An In atom (with a share of the trapped electrons; neighbours O at 2.19, 2.22, 2.29 and 2.38 Å; nearest metal Zn at 2.82 Å; 2.88 Å from the defect) at interstitial H (charge -1; as a hydroxyl; nearest metals Zn at 2.4 Å, Zn at 2.7 Å, Zn at 2.7 Å, In at 2.8 Å and In at 2.9 Å) in amorphous In-Zn-O with In:Zn = 1:3 was studied in LAK ΔSCF on r2SCAN geometries (remark: not checked against measurements; a learned potential made the glass; it may ionize in a larger cell; metals trap two of the electrons, and in HSE06 such forms are almost never as stable as charge +1; includes a lasting rearrangement of the glass; without the cell's charged background, about 0.2 eV higher per unit of positive charge), where its indium 3d core-level binding energy minus its mean value in the film without defects equals -0.74 eV. the reaction Ru(hfac)2(CO)2* → Ru(hfac)(CO)2* + hfac* on Ru(0001) precovered with 3.8 CO per nm² (1.59 nm² cell, hfac: hexafluoroacetylacetonate) was studied in harmonic transition-state theory on RPBE//rev-vdW-DF2 (remark: a lower path may have been missed; DFT didn't follow the whole path; an earlier saddle may be higher; may be too fast, as any rise to the separated fragments isn't counted), where its log10 of the reactive sticking coefficient at 300 °C, neglecting site blocking by the layer equals -25.7.